{"compound": "clean (100)-oriented TiN surface", "system": "full inhibitor layer of HCOOH (bound by HCOOH → CHO2* + ½ H2), 1.78 nm² slab cell, inhibitor loading 5.6 molecules/nm²", "method": "rev-vdW-DF2//r2SCAN+rVV10", "remark": "r2SCAN+rVV10 missed its lab check on layers' densities and losses; its electronic state is in doubt", "mean reaction energy per molecule [eV]": -2.19, "reaction energy of putting back the most weakly held molecule [eV]": -2.08}